Calculated properties

formula & case & functional & remark & recoil ejection threshold [eV] & ratio of the threshold recoil energy T$_{th}$ to the fixed-atom removal energy E$_{rem}$ \\
\hline
initially bare Si(100), with buckled dimers (p(2×2)), then modified (added Br: 6.8 per nm²) & recoil ejection of Br from the surface, kick along the outward normal to the Br atom, which has 1 Br-Si bond to the surface and is outermost, 1.18 nm² cell at 0 K & r2SCAN molecular dynamics & this method missed its lab check on differences between elements' cohesive energies & 4.77 & 1.35 \\